| Crystal | Symmetry | Functional | Remark | Result |
|---|---|---|---|---|
| ordered BeS0.2Te0.8 | R3m | MS1 | - | hole effective mass (harmonic mean over directions) 0.332 mₑ |
| Rb2NaTeH | P4/mmm | mTASK | - | hole effective mass (harmonic mean over directions) 0.924 mₑ |
| AsAt3 | R-3 | r2SCAN+rVV10 | - | hole effective mass (harmonic mean over directions) 0.734 mₑ |
| Mo4SSe5Te2 | Pm | r2SCAN+rVV10 | - | hole effective mass (harmonic mean over directions) 1.205 mₑ |
| CaPbCl4 | P4/mmm | r2SCAN-L | - | hole effective mass (harmonic mean over directions) 1.264 mₑ |
| SrCaMgSe3 | C2/c | r2SCAN | - | hole effective mass (harmonic mean over directions) 0.451 mₑ; highest zone-center phonon frequency of the computed cell 248.8 cm-1 |
| Rb2Pt | Fm-3m | TASK | doubtful | hole effective mass (harmonic mean over directions) 8.457 mₑ |
| LaAuOSe | P4/nmm | r2SCAN+D3(BJ) | - | hole effective mass (harmonic mean over directions) 0.443 mₑ |
| Ba2SrCaO4 | P2/m | PBEsol | - | hole effective mass (harmonic mean over directions) 1.034 mₑ; Voigt–Reuss–Hill shear modulus 46.86 GPa; E_VRH 119.2 GPa; Poisson's ratio from the Hill-averaged bulk and shear moduli 0.271; polycrystalline longitudinal elastic wave velocity vl 5.243 km/s |
| CaAg2SiS4 | I222 | MVS | - | hole effective mass (harmonic mean over directions) 0.426 mₑ |
| Li2SnGeSe3S | Cm | r2SCAN | - | hole effective mass (harmonic mean over directions) 0.536 mₑ; highest zone-center phonon frequency of the computed cell 357.3 cm-1 |
| ordered AlSb0.75As0.25 | P21 | r2SCAN+D4 | doubtful: the gap is so narrow that the bands may be inverted | hole effective mass (harmonic mean over directions) 0.122 mₑ |
| CsClF | I4/mmm | r2SCAN | doubtful | hole effective mass (harmonic mean over directions) 5.199 mₑ |
| Ti2Ni2GeSi | R3m | TM | doubtful | hole effective mass (harmonic mean over directions) 1.040 mₑ |
| Rb2NaInBr4 | P2/m | LDA | doubtful | hole effective mass (harmonic mean over directions) 1.246 mₑ |
| Sr2Bi2O2Te3 | C2/m | PBEsol | doubtful | hole effective mass (harmonic mean over directions) 0.383 mₑ |
| Na2BiOF5 | I4mm | PBEsol | doubtful | hole effective mass (harmonic mean over directions) 5.139 mₑ |
| Ca3SiO5 | P-43m | PBEsol | doubtful | hole effective mass (harmonic mean over directions) 2.277 mₑ |
| CaTlSbI4Br2 | C2 | TASK | - | hole effective mass (harmonic mean over directions) 1.625 mₑ |
| YIn2GaN4 | Pm | r2SCAN | - | hole effective mass (harmonic mean over directions) 1.915 mₑ |
| In2Te2BrI | Cm | r2SCAN | - | hole effective mass (harmonic mean over directions) 0.543 mₑ |
| K2Li2ThS4 | C2/m | PBEsol | doubtful | hole effective mass (harmonic mean over directions) 4.100 mₑ |
| LiO4Cl | I-42m | LDA | doubtful | hole effective mass (harmonic mean over directions) 4.357 mₑ |
| Ba4BiCl5 | Immm | r2SCAN | - | hole effective mass (harmonic mean over directions) 0.604 mₑ |